Computed values

Eu2HfZrP4 [P2/m, No. 10] was studied in DFT-r2SCAN (remark: not the ground state), where its density of electronic states g(E) within roughly 0.2 eV on either side of the Fermi level equals 1.257 states/eV per atom, its spin polarisation of the electronic states near the Fermi level equals 88.93 %, its polycrystalline shear modulus in the Voigt-Reuss-Hill approximation equals 63.07 GPa, its Young's modulus (Voigt–Reuss–Hill average) equals 153.0 GPa, its largest local magnetic moment (spin contribution) equals 6.690 μB and its Poisson's ratio (Voigt–Reuss–Hill average) equals 0.213. Al5PSb4 [I-4, No. 82] (-1.2% biaxial strain parallel to (001)) was studied in DFT-PBEsol, where its volume per atom equals 26.9 Å^3/atom. Within DFT (LDA), ZnCdS2 [P4/mmm] is found to have a density of electronic states g(E) within roughly 0.4 eV on either side of the Fermi level of 0.211 states/eV per atom and a highest zone-center phonon frequency of the computed cell of 301.6 1/cm. InGa2P2As [I-4m2] (at 0.5 GPa) was studied in HSE12, where its calculated minimum vertical band gap equals 1.925 eV. InB4P5 [Imm2] was studied in OFR2, where its density of electronic states g(E) within roughly 0.2 eV on either side of the Fermi level equals 0.048 states/eV per atom. Within DFT-r2SCAN, MoPt3 [P4/mmm, No. 123] is found to have a volume per atom of 15.3 Å^3/atom. LaSH [P-6m2] was studied in PET-OMat-S (machine-learned potential), where its c44 equals 39.53 GPa, its Poisson's ratio (Voigt–Reuss–Hill average) equals 0.238, its polycrystalline P-wave velocity equals 5.343 km/s, its polycrystalline transverse sound velocity equals 3.131 km/s and its Debye temperature from elastic constants equals 391.5 K. Sn2GeSi [Fmm2, No. 42] was studied in DFT-r2SCAN, where its longest Si bond length in the first coordination shell equals 2.622 angstrom. FeZn3Te4 [P-42m, No. 111] was studied in PET-OMat-S (machine-learned potential), where its Debye temperature from elastic constants equals 216.8 K. Within DFT-r2SCAN, Rb2NaTa3O9 [P-3m1, No. 164] (in the unit cell of K2NaTa3O9) is found to have a min. optical phonon freq. at Γ (imag. as negative) of -26.21 1/cm, a one-third of the trace of the high-frequency dielectric tensor of 4.959, an isotropically averaged refractive index n(λ → ∞) of 2.227 and a linear birefringence (e-ray index minus o-ray index) of -0.003. Within DFT-r2SCAN, B2NP [Pmn21] is found to have a harmonic mean of the directional hole effective masses of 0.349 m₀. Ca2AuP [Fm-3m, No. 225] was studied in DFT (LDA), where its Poisson's ratio (Voigt–Reuss–Hill average) equals 0.263, its polycrystalline P-wave velocity equals 4.430 km/s, its polycrystalline transverse sound velocity equals 2.512 km/s and its Debye temperature from elastic constants equals 300.8 K.